DFT results

At the r²SCAN+rVV10 level, polar orthorhombic (Pca21) HfO2 with S on 1.56% of the anion sites (stress-free, Hf32O63S cell) shows a mean Born effective charge of Hf of 5.21 e, a mean Born effective charge of O of -2.62 e and a mean Born effective charge of S of -1.84 e.